First-principles data

formula; space group; system; functional; electron mobility from full matrix elements [cm²/(V s)]
chalcopyrite CdSnP₂; -; carriers: electrons; full matrix elements in PBEsol, on HSE06's bands; 5900
In1 P1; -; carriers: electrons; full matrix elements in PBEsol, on HSE06's bands; 4900
HgBeTe2; I-42d; carriers: electrons; full matrix elements in PBEsol, on HSE06's bands; 180